Simulation summary

a free-standing (-111) film of 5 cation layers cut from monoclinic (P21/c) Hf0.5Zr0.5O2 (Hf and Zr in alternate planes, with 5 H2O taken up on each face per 44 Å² cell) was studied in one-shot HSE06 on r²SCAN+rVV10 orbitals and geometries (remark: not checked against measurements; some molecules are loosely bound and turn easily; sensitive to the arrangement of H; the k-mesh can miss a band edge), where its electron affinity (from the bulk band edge, face with the lower vacuum level) equals 0.95 eV.
a free-standing (101) film of 8 cation layers cut from polar orthorhombic (Pca21) HfO2 (polar axis c, with 5 H2O taken up on each face per 36 Å² cell) was studied in one-shot HSE06 on r²SCAN+rVV10 orbitals and geometries (remark: not checked against measurements; some molecules are loosely bound and turn easily; sensitive to the arrangement of H; the k-mesh can miss a band edge), where its electron affinity (from the bulk band edge, polarization's positive face) equals -0.91 eV and its electron affinity (from the bulk band edge, polarization's negative face) equals 3.15 eV.
Within one-shot HSE06 on r²SCAN+rVV10 orbitals and geometries, a (110)-cut slab of alpha-PbO2-type TiO2 (Pbcn) with 4 cationic layers and vacuum on both sides (indexing cell 4.5 Å × 5.5 Å × 4.9 Å, H2O uptake of 3 per 35 Å² per side) (remark: not checked against measurements; some molecules are loosely bound and turn easily; sensitive to the arrangement of H; one-shot gaps come out too wide in this compound; the k-mesh can miss a band edge) is found to have an electron affinity (from the bulk band edge, face with the higher vacuum level) of 3.32 eV and an electron affinity (from the bulk band edge, face with the lower vacuum level) of 2.91 eV.